Simulation summary

According to PBE, Al₆SbP₂As₃ (Cm) has a formation energy per atom of -0.46 eV atom⁻¹.
According to GFN1-xTB (tight binding), CSi₃ (R3̄) has a theoretical energy band gap of 0.00 eV.
At the LDA level, Na₂LiSb (sodium lithium antimonide) (P6₃mc) shows a formation energy per atom of -0.50 eV atom⁻¹.
According to rev-vdW-DF2, the (11-20) surface of ScNbC2 (R-3m) (6.4 Å film) has an electron work function of 3.62 eV.
According to PBE, the (100) surface of Sc₂In₂AlN₅ (scandium indium aluminum nitride) (C2/m) (d_slab = 4.6 Å) has an electron work function of 4.63 eV.
According to PBE, In₃Ga₂As₄Sb (Imm2) has a formation energy per atom of -0.24 eV atom⁻¹.
At the LAK level, the Te(Se) defect in Ag₂Se (silver selenide) (P2₁2₁2₁) (substitution level 1/8) (remark: doubtful: it includes the strain energy of another functional's geometry) shows a substitution energy of 0.18 eV.
According to PBEsol, the B(Si) defect (site 2 of 2) in HfZrSi₂O₈ (I4̄m2) (substitution level 1/8) has a total spin magnetic moment of the cell of 1 μ_B and a largest local spin magnetic moment μ_spin of 0.144 μ_B.
At the PET-OMat-S (machine-learned potential) level, ordered PtGe₀.₅Si₀.₅ (Pmma) shows a formation energy per atom of -0.47 eV atom⁻¹.
At the LDA level, a sheet of PtS₂ (platinum sulfide) (P3̄m1) (3 layers thick) shows an E_vac − E_CBM of 5.11 eV.
At the r²SCAN level, Sn₃Si₁₅Ge₁₆Sb₂ (R3m) (distant pair) (remark: doubtful: it includes the strain energy of another functional's geometry) shows an E(pair) − E(isolated defects) of -0.222 eV.
According to PBE, the Bi(Cd) defect in fluorite CdF₂ (Fm3̄m) (substitution level 1/8) has a lattice parameter a of 5.559 Å, a ⟨d⟩ from the doped site to its 8 NNs of 2.374 Å and a relative change in volume per atom of 4.397 %.